First-principles data

rock salt lead selenide (Fm-3m), (001) biaxial strain, ε = -1.6%
functional: PBEsol
remark: doubtful: the gap is so narrow that the bands may be crossed or inverted
calculated electronic band gap: 0.0 eV
observed: unstrained PbSe (cubic, Fm-3m): band gap 0.28 eV

cubic rubidium selenide, (001) biaxial strain, ε = -0.75%
functional: LDA
calculated electronic band gap: 1.8 eV

InBN2 (P-4m2), -3% biaxial strain in the (001) plane, other dimensions held
functional: PBEsol
calculated electronic band gap: 0.8 eV

thallium bismuth telluride (R-3m)
functional: LDA
remark: doubtful: the gap is so narrow that the bands may be crossed or inverted
calculated electronic band gap: 0.0 eV